Computed values

Task: estimate the PET-OMAD-S (machine-learned potential) result for Pd2Au2Cu (space group C2/m).
Answer: formation energy -0.09 eV/atom

Task: estimate the DFT-LDA result for rhombohedral Au$_{2}$SnSb (space group R$\bar{3}$m) (remark: doubtful: it includes the strain energy of another functional's geometry).
Answer: formation energy 0.00 eV/atom

Task: estimate the r2SCAN meta-GGA result for orthorhombic Ti$_{3}$Pt$_{3}$Ge$_{2}$Si (space group Imm2).
Answer: formation energy -1.01 eV/atom

Q: What does SevenNet-l3i5 (machine-learned potential) give for Nb5Mo4 (space group I4/mmm)?
A: The formation energy is -0.10 eV/atom.

Task: estimate the SevenNet-l3i5 (machine-learned potential) result for orthorhombic Zn$_{2}$AlGa$_{3}$Se$_{4}$S$_{4}$ (space group P222).
Answer: formation energy -0.74 eV/atom

Q: What does PET-OMat-S (machine-learned potential) give for heazlewoodite (nickel subsulfide)?
A: The formation energy is -0.36 eV/atom.
In experiments on it, the formation enthalpy is -202.9 kJ/mol (298 K).

Q: What does r2SCAN+rVV10+SOC give for LaYZn2In2 (space group P-3m1) (remark: doubtful: it includes the strain energy of another functional's geometry)?
A: The formation energy is -0.58 eV/atom.

Task: estimate the PET-OMAD-S (machine-learned potential) result for trigonal NbSn$_{2}$S$_{6}$ (space group P$\bar{3}$1m) (remark: doubtful: it includes the strain energy of another functional's geometry).
Answer: formation energy -0.61 eV/atom